First-principles data

Compound  Space group  Case  Theory  Result
ScIn2Al  P4/mmm, #123  -  r2SCAN  unscreened free-carrier plasma energy ħω_p 5.89 eV; smallest principal value of unscreened ħω_p 5.70 eV; lowest plasmon energy ħω_pl 13.01 eV; plasmonic FOM (−Re ε/Im ε) at 633 nm 0.24; total solar absorptance of an opaque surface 35 %; visible light transmittance of a 10 nm film 13 %
K2IrOs3O12  C2, #5  193Ir Mössbauer spectroscopy  r2SCAN  Ir isomer shift δ (vs. Ir metal) -0.78 mm/s